Simulation summary

Within DFT-r2SCAN, ordered Co3Ge0.5Si0.5 (space group P4/mmm) is found to have a shear modulus of 93 GPa and a Young's modulus of 244 GPa.

Within DFT-r2SCAN, Ba3Ir2Ga (space group P21/c) is found to have a shear modulus of 13 GPa and a Young's modulus of 34 GPa.

Within DFT-r2SCAN, BaZn(BO3)F (space group P-6) is found to have a shear modulus of 32 GPa and a Young's modulus of 86 GPa.

Within DFT-r2SCAN, tritin tetroxide (space group P21/c) is found to have a shear modulus of 28 GPa and a Young's modulus of 65 GPa.

Within DFT-r2SCAN, ScHfSb (space group I4/mmm) is found to have a shear modulus of 45 GPa and a Young's modulus of 117 GPa.

Within DFT-r2SCAN, NiAs-type PtSn (space group P63/mmc) is found to have a shear modulus of 49 GPa and a Young's modulus of 133 GPa.

Within r2SCAN+rVV10, CsY3O5 (space group Pnma) is found to have a shear modulus of 34 GPa and a Young's modulus of 90 GPa.

Within DFT-r2SCAN, Nd4Pt3Ga16 (space group P4/mmm) is found to have a shear modulus of 50 GPa and a Young's modulus of 127 GPa.